Calculated properties

wurtzite AlN (space group P63mc), B on Al's site next to B on Al's site, charge -1, spin 1/2, about C1 symmetry, nucleus: Al with 4 N at 1.90 to 1.96 Å, 3.06 Å from the atom with the most spin; HSE06 hybrid DFT (remark: this charge is never the stable one; the isotropic part lacks core polarization); isotropic ²⁷Al HFCC 30.0 MHz; b(²⁷Al) = (A∥ − A_iso)/2 1.75 MHz